First-principles data

Compound	Space group	Case	Method	Remark	Result
purple plague (AuAl2)	Fm-3m	-	HSE12+SOC	-	density of states N(E) averaged over approximately EF ± 0.2 eV 0.246 states/eV per atom; average Fermi velocity 12.16 10⁵ m/s
MoPt5	Cmmm	cell parameters taken from FePt5	BLYP+SOC	-	density of states N(E) averaged over approximately EF ± 0.2 eV 1.057 states/eV per atom
CsCdBi	P4/nmm	+5.4% shear strain between [100] and [001]	BEEF-vdW	-	density of states N(E) averaged over approximately EF ± 0.2 eV 0.131 states/eV per atom
WAl5	R32	-	PBEsol	-	density of states N(E) averaged over approximately EF ± 0.2 eV 0.261 states/eV per atom
CuIr3	Cmmm	uniaxial strain ε = -2.4% along [100]	HSE06	-	density of states N(E) averaged over approximately EF ± 0.2 eV 0.955 states/eV per atom; average Fermi velocity 4.648 10⁵ m/s; strain energy Es 8.794 meV/atom; stress along the uniaxial loading direction (positive for tension) -9.000 GPa
BaBi	C2/m	-	SG4	-	density of states N(E) averaged over approximately EF ± 0.2 eV 0.358 states/eV per atom; average Fermi velocity 3.367 10⁵ m/s
SrScZn2Ga2	P-3m1	cell parameters taken from SrYZn2Ga2	r²SCAN	-	density of states N(E) averaged over approximately EF ± 0.2 eV 0.385 states/eV per atom; Drude plasma energy ħω_p averaged over directions 3.776 eV; basal-plane Drude plasma energy ħω_p 4.066 eV; c-axis Drude plasma frequency 3.117 eV; ρ × λ (directional average) 20.71 10⁻¹⁶ Ω m²; ρ0λ within the basal plane 17.91 10⁻¹⁶ Ω m²
MgCuZn	Pm	-	vdW-DF2	-	density of states N(E) averaged over approximately EF ± 0.2 eV 0.301 states/eV per atom
SrCuGa2Sn	Imm2	cell parameters taken from SrAuGa2Sn	MGGAC	-	density of states N(E) averaged over approximately EF ± 0.2 eV 0.344 states/eV per atom
ScZrCo4	F-43m	-	r²SCAN+rVV10	-	density of states N(E) averaged over approximately EF ± 0.2 eV 1.009 states/eV per atom
BaAuInGa2	Imm2	cell parameters taken from BaZnInGa2	r²SCAN-L	-	density of states N(E) averaged over approximately EF ± 0.2 eV 0.389 states/eV per atom
MgCaPt2Al2	P-3m1	-	rev-vdW-DF2	-	density of states N(E) averaged over approximately EF ± 0.2 eV 0.401 states/eV per atom
AgPdAl2	Fm-3m	-	r²SCAN-L	-	density of states N(E) averaged over approximately EF ± 0.2 eV 0.206 states/eV per atom
In4N3Sb	Pm	-	HSE06	-	density of states N(E) averaged over approximately EF ± 0.2 eV 0.086 states/eV per atom
BaAgGa3	I4mm	(001) biaxial strain, ε = +2.4%	r²SCAN	doubtful	density of states N(E) averaged over approximately EF ± 0.2 eV 0.424 states/eV per atom; strain energy Es 6.395 meV/atom
Mo3Rh2Ni	P-6m2	-	vdW-DF3-opt2	-	density of states N(E) averaged over approximately EF ± 0.2 eV 0.954 states/eV per atom
HfZr2Se3Te3	P3m1	pressurized to 3 GPa	r²SCAN+rVV10	-	density of states N(E) averaged over approximately EF ± 0.2 eV 0.210 states/eV per atom
Cu5SbTe2	I4/mmm	on the lattice of Ni5SbTe2	rVV10	-	density of states N(E) averaged over approximately EF ± 0.2 eV 0.338 states/eV per atom
TiPtHg	P4/nmm	-	rMS-RPBEl	-	density of states N(E) averaged over approximately EF ± 0.2 eV 0.800 states/eV per atom
AgSiF6	P-1	-	r²SCAN	-	density of states N(E) averaged over approximately EF ± 0.2 eV 0.681 states/eV per atom
V2AlC MAX phase	P63/mmc	+3% uniaxial strain along [1-100]	r²SCAN	-	density of states N(E) averaged over approximately EF ± 0.2 eV 0.566 states/eV per atom; strain energy Es 9.994 meV/atom; stress along the uniaxial loading direction (positive for tension) 8.930 GPa
BaPtSn3	I4mm	-	r²SCAN	-	density of states N(E) averaged over approximately EF ± 0.2 eV 0.322 states/eV per atom
NbPdGe	I4/mmm	-	r²SCAN	-	density of states N(E) averaged over approximately EF ± 0.2 eV 0.510 states/eV per atom; Drude plasma energy ħω_p averaged over directions 2.710 eV; basal-plane Drude plasma energy ħω_p 2.651 eV; c-axis Drude plasma frequency 2.825 eV; ρ × λ (directional average) 23.93 10⁻¹⁶ Ω m²; ρ0λ within the basal plane 23.44 10⁻¹⁶ Ω m²
Sn3Te	P4/mmm	-	MS0	doubtful	density of states N(E) averaged over approximately EF ± 0.2 eV 0.511 states/eV per atom; average Fermi velocity 7.619 10⁵ m/s
IrRh	R-3m	-	TM	-	density of states N(E) averaged over approximately EF ± 0.2 eV 1.138 states/eV per atom; average Fermi velocity 6.089 10⁵ m/s
In2NAs	P3m1	(10-10) biaxial strain, ε = -3%	r²SCAN	-	density of states N(E) averaged over approximately EF ± 0.2 eV 0.116 states/eV per atom; Drude plasma energy ħω_p averaged over directions 1.965 eV; ρ × λ (directional average) 70.28 10⁻¹⁶ Ω m²; strain energy Es 16.03 meV/atom; mean biaxial stress (tension positive) -4.014 GPa
EuZn2GaSi	I4mm	-	r²SCAN	-	density of states N(E) averaged over approximately EF ± 0.2 eV 0.549 states/eV per atom; near-EF spin polarization 61.69 %; arithmetic mean of the Voigt and Reuss shear moduli 54.73 GPa; Hill Young's modulus EH 131.4 GPa; c11 139.2 GPa; c12 28.66 GPa
TiV2Ru	F-43m	pressurized to 9 GPa	MS2	-	density of states N(E) averaged over approximately EF ± 0.2 eV 1.104 states/eV per atom; average Fermi velocity 3.932 10⁵ m/s
ZrIrZnIn	F-43m	uniaxial strain ε = +1% along [110]	r²SCAN	-	density of states N(E) averaged over approximately EF ± 0.2 eV 0.178 states/eV per atom; average Fermi velocity 2.660 10⁵ m/s; strain energy Es 0.205 meV/atom; stress along the uniaxial loading direction (positive for tension) 0.476 GPa
LaTiAs2	R-3m	-	rev-vdW-DF2	-	density of states N(E) averaged over approximately EF ± 0.2 eV 0.636 states/eV per atom; average Fermi velocity 3.632 10⁵ m/s
CoTe	P6_3/mmc	-	r²SCAN+SOC	-	density of states N(E) averaged over approximately EF ± 0.2 eV 0.747 states/eV per atom
NiTeSe	Pmn2_1	cell parameters taken from PdTeSe	r²SCAN	-	density of states N(E) averaged over approximately EF ± 0.2 eV 0.596 states/eV per atom; Drude plasma energy ħω_p averaged over directions 3.341 eV; ρ × λ (directional average) 19.61 10⁻¹⁶ Ω m²